Computed values

Ga2MgPd4Sc(10-10) in No. 166, 5.1 Å thick / HSE06 / density of states within about 0.2 eV of the Fermi level 0.361 states/eV per atom
C2Ge2Nb3Ti(11-20) in No. 156, 7.9 Å thick / PBEsol / density of states within about 0.2 eV of the Fermi level 0.578 states/eV per atom
Hf5MoRu4(1 1 0) in No. 123, 9.1 Å thick / HSE06 / density of states within about 0.2 eV of the Fermi level 0.567 states/eV per atom
AlIn2Ir2NiTi3(0 1 0) in No. 38, 19.0 Å thick / HSE06 / density of states within about 0.2 eV of the Fermi level 0.335 states/eV per atom
ZrIn3 in I4/mmm, (100) surface, 8.4 Å film / LDA / density of states within about 0.2 eV of the Fermi level 0.811 states/eV per atom
Ga in No. 63 / LDA+SOC / density of states within about 0.2 eV of the Fermi level 0.354 states/eV per atom / mean Fermi velocity 13.46 10⁵ m/s
Fe2NiTe2 in No. 72, ultrathin sheet, 1L nanosheet / rVV10 / density of states within about 0.2 eV of the Fermi level 0.905 states/eV per atom / spin polarisation near the Fermi level -39.81 % / largest spin moment on one atom 2.401 μB
AlBaCu2, film, in (10-10) orientation,, thickness ≈ 7 Å, indices referred to the ordered cell, Ag substituted for the outermost Cu / r2SCAN (remark: doubtful) / density of states within about 0.2 eV of the Fermi level 0.482 states/eV per atom